DFT results

## Al(N(CH3)2)3 adsorbed on Al/Cu-terminated η2-CuAl(001) (axes b < c < a)
optB88-vdW//rev-vdW-DF2 results
remark: the same calculation in rev-vdW-DF2 missed its lab check on binding energies
harmonic free energy of adsorption at 10 Pa and 200 °C: -1.65 eV
harmonic free energy of adsorption at 10 Pa and 300 °C: -1.35 eV
harmonic free energy of adsorption at 10 Pa and 400 °C: -1.05 eV

## AlF<sub>3</sub>(ads) on NiAl(100) with Al termination
RPBE//rev-vdW-DF2 results
remark: the same calculation in rev-vdW-DF2 missed its lab check on binding energies
harmonic free energy of adsorption at 10 Pa and 200 °C: -0.82 eV
harmonic free energy of adsorption at 10 Pa and 300 °C: -0.57 eV
harmonic free energy of adsorption at 10 Pa and 400 °C: -0.32 eV

## AlHF2 adsorbed on Al-terminated Ni2Al3(10-11)
RPBE//rev-vdW-DF2 results
remark: the same calculation in rev-vdW-DF2 missed its lab check on binding energies
harmonic free energy of adsorption at 10 Pa and 200 °C: -0.51 eV
harmonic free energy of adsorption at 10 Pa and 300 °C: -0.24 eV
harmonic free energy of adsorption at 10 Pa and 400 °C: 0.02 eV

## N(CH<sub>3</sub>)<sub>3</sub> on the mixed aluminum/ruthenium-terminated RuAl (110) surface
rev-vdW-DF2 results
remark: this method missed its lab check on binding energies
harmonic free energy of adsorption at 10 Pa and 200 °C: 0.19 eV
harmonic free energy of adsorption at 10 Pa and 300 °C: 0.44 eV
harmonic free energy of adsorption at 10 Pa and 400 °C: 0.69 eV

## CuCl adsorbed on the Al/Cu-terminated (101) surface of θ-CuAl<sub>2</sub>
RPBE//rev-vdW-DF2 results
remark: the same calculation in rev-vdW-DF2 missed its lab check on binding energies
harmonic free energy of adsorption at 10 Pa and 200 °C: -1.60 eV
harmonic free energy of adsorption at 10 Pa and 300 °C: -1.37 eV
harmonic free energy of adsorption at 10 Pa and 400 °C: -1.13 eV

## AlI adsorbate on D0₂₃-type ZrAl<sub>3</sub>(110), Al termination
RPBE//rev-vdW-DF2 results
remark: the same calculation in rev-vdW-DF2 missed its lab check on binding energies
harmonic free energy of adsorption at 10 Pa and 200 °C: -0.47 eV
harmonic free energy of adsorption at 10 Pa and 300 °C: -0.23 eV
harmonic free energy of adsorption at 10 Pa and 400 °C: 0.01 eV